Simulation summary

PBE gives Hg1 Se1 Te1 Zn1 [R3m, no. 160] (remark: doubtful) a Hill shear modulus of 15.69 GPa, an E$_{Hill}$ of 42.02 GPa, an elastic stiffness coefficient c$_{11}$ of 64.90 GPa, an elastic stiffness coefficient c$_{12}$ of 36.32 GPa, an elastic stiffness coefficient c$_{13}$ of 26.52 GPa and an elastic stiffness coefficient c$_{33}$ of 84.28 GPa.
PBEsol predicts that Ga2B4N3P3 [Cm] has a volume per atom of 10.6 Å3/atom.